Computed values

Task: estimate the r2SCAN+rVV10 result for the Fm-3m CaF<sub>2</sub>(110)/I4/mmm BaO<sub>2</sub>(001) interface.
Answer: work of separation 0.882 J/m², shortest distance across 2.28 Å and interface dipole -0.352 eV

Task: estimate the r2SCAN result for the ZnS(001)–Sc<sub>3</sub>Si<sub>5</sub> interface.
Answer: interface energy -0.810 J/m²